CuAu(101) in contact with osmium dioxide (110) was studied in r²SCAN+rVV10, where its interface separation energy equals 1.61 J/m², its work of adhesion Wad (at most 2γ_metal) equals 1.61 J/m², its angle of contact equals 82 ° and its interlayer distance at the interface equals 1.63 Å.
Within r²SCAN+rVV10, a cubic indium antimonide (110)/orthorhombic strontium zirconate (001) junction is found to have a work of separation per unit area of 0.75 J/m², a d_min (film–substrate) of 2.15 Å and a potential step due to the interface dipole of 0.83 eV.
Pm-3m Ti3AlN(100) on P-4m2 InGaSb2(001) [zincblende (100)] was studied in r²SCAN+rVV10 (remark: this method failed a lab check: work of separation), where its work of separation per unit area equals 1.99 J/m².
a C40 tantalum digermanide (10-10)/δ-Ni2Si(100) junction was studied in r²SCAN+rVV10, where its work of separation per unit area equals 3.52 J/m², its d_min (film–substrate) equals 2.23 Å and its work function of TaGe2 minus that of Ni2Si equals -0.59 eV.
a hexagonal titanium(0001)/cubic cobalt disilicide (111) junction was studied in r²SCAN+rVV10, where its work of separation per unit area equals 4.52 J/m², its d_min (film–substrate) equals 2.45 Å and its work function of Ti minus that of CoSi2 equals -0.38 eV.
Within r²SCAN+rVV10, palladium(111) in contact with zinc aluminate (001) (remark: this method failed a lab check: a work of adhesion's change between two substrates) is found to have an interface separation energy of 1.06 J/m², a work of adhesion Wad (at most 2γ_metal) of 1.06 J/m² and an angle of contact of 116 °.
Within r²SCAN+rVV10, a hexagonal cadmium selenide (11-20)/tetragonal strontium molybdate (112) junction is found to have a work of separation per unit area of 0.53 J/m², a d_min (film–substrate) of 2.28 Å and a potential step due to the interface dipole of 0.26 eV.
gallium(010) in contact with magnesium fluoride (100) was studied in r²SCAN+rVV10 (remark: this method failed a lab check: a work of adhesion's change between two substrates), where its interface separation energy equals 0.26 J/m², its work of adhesion Wad (at most 2γ_metal) equals 0.26 J/m² and its angle of contact equals 143 °.
Within r²SCAN+rVV10, a monoclinic barium dititanate (10-1)/tetragonal Ga2AsP(100) [zincblende (110)] junction is found to have a work of separation per unit area of 1.09 J/m², a d_min (film–substrate) of 1.94 Å and a potential step due to the interface dipole of -0.59 eV.
Fm-3m Co(111) on P-6m2 NbN(10-10) was studied in r²SCAN+rVV10, where its work of separation per unit area equals 2.87 J/m², its d_min (film–substrate) equals 1.91 Å and its work function of Co minus that of NbN equals -0.27 eV.
Within r²SCAN+rVV10, a hexagonal yttrium diboride (11-20)/tetragonal bismuth oxyfluoride (001) junction (remark: this method failed a lab check: work of separation) is found to have a work of separation per unit area of 1.22 J/m².
Within r²SCAN+rVV10, C2/m Ta2Te3(20-1) on Fm-3m PbTe(100) (remark: this method failed a lab check: work of separation) is found to have a work of separation per unit area of 0.35 J/m².